- La₂O₃ glass, Zr-on-La substitution, site-to-site average: DFT (r2SCAN) (remark: the same calculation in HSE06 failed its lab check; a learned potential made the glass) (+/0) CTL above the VBM 3.44 eV, (0/-) CTL above the VBM 3.44 eV, (+/-) CTL above the VBM 3.44 eV
- Al₂₁.₈Ca₁₄.₆Si₅.₄O₅₈.₂ glass: r²SCAN+rVV10 (remark: a learned potential made the glass; this method failed its lab check; its conductivities tend to be low) AF thermal conductivity at 100 K 0.514 W m-1 K-1, AF thermal conductivity at 150 K 0.730 W m-1 K-1, AF thermal conductivity at 200 K 0.875 W m-1 K-1, AF thermal conductivity at 250 K 0.975 W m-1 K-1, AF thermal conductivity at 400 K 1.13 W m-1 K-1, AF thermal conductivity at 500 K 1.18 W m-1 K-1